According to PET-OMat-S (machine-learned potential), the point defect Ag_Pb in Ti2PbSrO6 (space group I4mm) (1 in 4) has a substitution energy E_sub of 2.68 eV.

At the HSE06@PBE level, the point defect S_Cl in matlockite-type SrFCl (1 in 8) shows a theoretical largest energy gap near the Fermi level of 4.107 eV, a theoretical HOMO-LUMO gap of 1.961 eV, a total magnetization of the cell of 1 μ_B and a maximum spin magnetic moment on a single atom of 0.432 μ_B.

At the r2SCAN+rVV10 level, a 2D sheet of Ge2Bi2Se5 (space group P-3m1) (1 layer) shows a formation energy per atom of -0.28 eV per atom.

According to DFT (LDA), a neutral Ge vacancy (next to 1 Ge and 3 Si) in Ge2Si (space group P3m1) (24-atom cell) (remark: doubtful) has a total magnetization of the cell of 0.292 μ_B and a maximum spin magnetic moment on a single atom of 0.112 μ_B.

At the DFT-PBEsol level, Zn4Mg3O7 (space group R3m) shows a theoretical largest energy gap near the Fermi level of 1.185 eV and a theoretical HOMO-LUMO gap of 1.185 eV.

At the PET-MAD-S 1.6 (machine-learned potential) level, SnPb6S7 (space group R-3m) shows a Voigt–Reuss–Hill shear modulus of 27.45 GPa, a polycrystalline Young's modulus (Hill) of 70.78 GPa, an elastic stiffness constant C11 of 91.16 GPa, an elastic stiffness constant C12 of 32.05 GPa, an elastic stiffness constant C13 of 44.72 GPa and an elastic stiffness constant C33 of 78.00 GPa.

According to PBEsol+D3, the point defect Ga_Si (site 1 of 2) in GeSi3O8 (space group P-4) (1 in 6) has a total magnetization of the cell of 1 μ_B and a maximum spin magnetic moment on a single atom of 0.267 μ_B.

At the DFT-PBE level, 1T-platinum ditelluride (remark: doubtful) shows an electronic density of states near the Fermi level (within about 0.4 eV) of 0.371 states/eV per atom.

According to MACE-MPA-0 (machine-learned potential), Ni2FeTi2Zr (space group P2_1/m) (remark: doubtful) has a bulk modulus of 139 GPa.

According to DFT-PBEsol, the point defect Cd_Sc^{0} (site 2 of 2) in InCdSc6 (space group P-6m2) (24-atom cell) (remark: doubtful) has an electronic density of states near the Fermi level (within about 0.4 eV) of 1.304 states/eV per atom.

According to DFT-PBEsol, TaTi (space group Cmmm) has an electronic density of states near the Fermi level (within about 0.2 eV) of 1.706 states/eV per atom and an average Fermi velocity of 3.681 10⁵ m/s.

According to DFT-r2SCAN, the point defect V_Sn^{0} in SnGe7 (space group P-43m) (32-atom cell) has an electronic density of states near the Fermi level (within about 0.4 eV) of 0.241 states/eV per atom.

According to DFT-PBE, a (11-20)-oriented FeCo surface (space group P-6m2) (6.2 Å film) (remark: doubtful) has an electronic density of states near the Fermi level (within about 0.2 eV) of 2.601 states/eV per atom.

At the HSE06@PBE level, a (11-20)-oriented alpha-germanium telluride surface (4.2 Å film) shows a theoretical Eg^dir of 1.149 eV.

According to DFT-PBEsol, a (11-20)-oriented InScO3 surface (space group R3c) (10.8 Å film) has a conduction band minimum below the vacuum level of 4.52 eV.

At the DFT (LDA) level, AlMoTi2 (space group Fm-3m) (remark: doubtful: it includes the strain energy of another functional's geometry) shows a formation energy per atom of -0.35 eV per atom.

At the DFT-PBE level, a (0001)-oriented α-gallium(III) oxide surface (6.7 Å film) shows a conduction band minimum below the vacuum level of 4.42 eV. In the lab, Ga2O3 (C2/m) shows an electron affinity of 4 eV.

At the DFT-PBEsol level, Li2HCl (space group R-3m) shows a formation energy per atom of -1.07 eV per atom.

According to DFT-PBE, a (11-20)-oriented NaKGe7 surface (space group P3m1) (12.6 Å film) has a vacuum work function of 2.66 eV.

At the PBE+rVV10L level, a 2D sheet of Sn3SSe5 (space group R3) (2 layers) (remark: doubtful) shows a VBM depth below vacuum of 6.09 eV.

At the PET-OMat-S (machine-learned potential) level, the point defect Sn_Sb (next to 1 Al and 3 In) in AlIn2AsSb2 (space group P3m1) (1 in 8) shows a substitution energy E_sub of 0.67 eV.

According to DFT-r2SCAN, a (001)-oriented FeB-type hafnium monosilicide surface (10.4 Å film) has a vacuum work function of 4.08 eV.

According to DFT-r2SCAN, a (110)-oriented WVSi4 surface (space group C2/m) (11.7 Å film) has a γ_surf of 2.35 J/m².

At the PET-OMAD-S (machine-learned potential) level, a (11-20)-oriented Be2MgAs2 surface (space group P-3m1) (15.1 Å film) shows a γ_surf of 0.83 J/m².

According to PBE+D3, AgHgLi6 (space group P4/mmm) (remark: doubtful: it includes the strain energy of another functional's geometry) has a HgLi3–AgLi3 mixing energy (Fm-3m endmembers as reference) of 3.316 meV/atom.

According to PET-MAD-S 1.6 (machine-learned potential), the point defect Hg_Ga (site 2 of 4) in Al2Ga4As5N (space group Pm) (1 in 8) has a substitution energy E_sub of 1.81 eV.

According to DFT-PBEsol, a (010)-oriented NiPtTi2Si2 surface (space group P2_1/m) (3.7 Å film) has an average distance from each atom to its closest neighbor of 2.390 Å, a slab thickness d between the centres of the outermost atoms of 2.426 Å and a shortest nearest-neighbor distance of 2.272 Å.

According to DFT-PBE, the (001) surface of orthorhombic NiGe (space group Pnma) (8.8 Å film) has a vacuum work function of 4.48 eV.

According to DFT-r2SCAN, GaIn2As3 (space group Cm) has a length of lattice vector a of 7.305 Å, a length of lattice vector b of 12.64 Å and a lattice constant c of 4.209 Å.

According to DFT-PBEsol, Mo2Ti2CN (space group I-4m2) has an electronic density of states near the Fermi level (within about 0.2 eV) of 0.797 states/eV per atom.

According to r2SCAN+SOC, TaTiN2 (space group P-3m1) (remark: doubtful: it includes the strain energy of another functional's geometry) has a formation energy per atom of -1.35 eV per atom.

At the DFT-PBEsol level, a (100)-oriented Si3Ge2Sn surface (space group Imm2) (6.0 Å film, hydrogen-capped) shows a surface formation energy with respect to the bulk and H2 molecules of 0.247 J/m².